calcium copper arsenide CaCuAs2 [Cmcm, #63] / DFT (r2SCAN) / electrons per atom (filled shells, Cu 3d): 9.7 / band centre from the Fermi level (filled shells, Cu 3d): -3.48 eV / electrons per atom (filled shells, As 4s): 1.8 / band centre from the Fermi level (filled shells, As 4s): -11.15 eV / electrons per atom (filled shells, As 4p): 4.0 / band centre from the Fermi level (filled shells, As 4p): -3.46 eV
calcium molybdenum oxide CaMo2O4 [Pmmn, #59] / r²SCAN+U / electrons per atom (filled shells, Mo 4d): 4.1 / band centre from the valence band top (filled shells, Mo 4d): -3.06 eV / electrons per atom (filled shells, O 2p): 5.1 / band centre from the valence band top (filled shells, O 2p): -4.04 eV
KMgFe2Cl8 [C2/m] / r²SCAN+U+rVV10 / electrons per atom (filled shells, K 3p): 6.0 / band centre from the Fermi level (filled shells, K 3p): -12.81 eV / electrons per atom (filled shells, Fe 3d): 5.9 / band centre from the Fermi level (filled shells, Fe 3d): -5.56 eV / electrons per atom (filled shells, Cl 3p): 5.6 / band centre from the Fermi level (filled shells, Cl 3p): -2.99 eV
LuRhSn [P-62m] / DFT (r2SCAN) / electrons per atom (filled shells, Sn 5s): 1.3 / band centre from the Fermi level (filled shells, Sn 5s): -7.91 eV / electrons per atom (filled shells, Sn 5p): 2.8 / band centre from the Fermi level (filled shells, Sn 5p): -2.98 eV
zinc cobalt tin fluoride ZnCoSnF6 [P312, #149] / r²SCAN+U / electrons per atom (filled shells, Zn 3d): 10 / band centre from the valence band top (filled shells, Zn 3d): -4.61 eV / electrons per atom (filled shells, Co 3d): 7.1 / band centre from the valence band top (filled shells, Co 3d): -2.62 eV / electrons per atom (filled shells, Sn 5s): 1.9 / band centre from the valence band top (filled shells, Sn 5s): -3.31 eV
Sc2Hf2C3 [C2/m] / DFT (r2SCAN) / electrons per atom (filled shells, Sc 3d): 1.7 / electrons per atom (filled shells, Hf 5d): 2.8 / electrons per atom (filled shells, C 2p): 3.4 / band centre from the Fermi level (filled shells, C 2p): -2.31 eV
Sr3Ag2Bi4 intermetallic [C2/m, #12] / r²SCAN+rVV10 / electrons per atom (filled shells, Ag 4d): 9.9 / band centre from the Fermi level (filled shells, Ag 4d): -5.20 eV / electrons per atom (filled shells, Bi 6s): 1.9 / band centre from the Fermi level (filled shells, Bi 6s): -11.13 eV / electrons per atom (filled shells, Bi 6p): 4.2 / band centre from the Fermi level (filled shells, Bi 6p): -2.51 eV
Nb5W4Rh intermetallic [P4/mmm, #123] / DFT (r2SCAN) / electrons per atom (filled shells, Nb 4d): 4.2 / band centre from the Fermi level (filled shells, Nb 4d): -2.47 eV / electrons per atom (filled shells, W 5d): 4.9 / band centre from the Fermi level (filled shells, W 5d): -2.19 eV / electrons per atom (filled shells, Rh 4d): 8.2 / band centre from the Fermi level (filled shells, Rh 4d): -3.42 eV
Y2MgFe intermetallic [P4/mmm, #123] / DFT (r2SCAN) / electrons per atom (filled shells, Y 4d): 2.4 / band centre from the Fermi level (filled shells, Y 4d): -1.42 eV / electrons per atom (filled shells, Fe 3d): 6.7 / band centre from the Fermi level (filled shells, Fe 3d): -2.28 eV
Ba3Ag3In2 intermetallic [Cmcm, #63] / DFT (r2SCAN) / electrons per atom (filled shells, In 5p): 2.8 / band centre from the Fermi level (filled shells, In 5p): -1.66 eV
SrIrPtGa2 intermetallic [P4/nmm, #129] / DFT (r2SCAN) / electrons per atom (filled shells, Ir 5d): 8.3 / band centre from the Fermi level (filled shells, Ir 5d): -2.49 eV / electrons per atom (filled shells, Pt 5d): 9.1 / band centre from the Fermi level (filled shells, Pt 5d): -3.59 eV / electrons per atom (filled shells, Ga 4s): 1.3 / band centre from the Fermi level (filled shells, Ga 4s): -6.94 eV
C18H33N3O5 [P1, #1] / r²SCAN+rVV10 / electrons per atom (filled shells, N 2p): 3.6 / band centre from the valence band top (filled shells, N 2p): -5.45 eV
lanthanum rhodium germanide La4RhGe3 [Pmm2, #25] / DFT (r2SCAN) / electrons per atom (filled shells, Ge 4s): 1.4 / band centre from the Fermi level (filled shells, Ge 4s): -8.36 eV / electrons per atom (filled shells, Ge 4p): 2.8 / band centre from the Fermi level (filled shells, Ge 4p): -2.35 eV
ScFeRh14 intermetallic [P4/mmm, #123] / DFT (r2SCAN) / electrons per atom (filled shells, Sc 3d): 1.8 / band centre from the Fermi level (filled shells, Sc 3d): -2.70 eV / electrons per atom (filled shells, Fe 3d): 6.4 / band centre from the Fermi level (filled shells, Fe 3d): -3.70 eV / electrons per atom (filled shells, Rh 4d): 8.2 / band centre from the Fermi level (filled shells, Rh 4d): -2.95 eV
TaFeCoGa [F-43m] / DFT (r2SCAN) / electrons per atom (filled shells, Ta 5d): 4.1 / band centre from the Fermi level (filled shells, Ta 5d): -3.15 eV / electrons per atom (filled shells, Fe 3d): 6.9 / band centre from the Fermi level (filled shells, Fe 3d): -2.03 eV / electrons per atom (filled shells, Co 3d): 7.8 / band centre from the Fermi level (filled shells, Co 3d): -2.60 eV
TaNb2Ru3 intermetallic [Pmma, #51] / DFT (r2SCAN) / electrons per atom (filled shells, Ta 5d): 3.7 / band centre from the Fermi level (filled shells, Ta 5d): -3.55 eV / electrons per atom (filled shells, Nb 4d): 4.1 / band centre from the Fermi level (filled shells, Nb 4d): -2.79 eV / electrons per atom (filled shells, Ru 4d): 7.3 / band centre from the Fermi level (filled shells, Ru 4d): -3.05 eV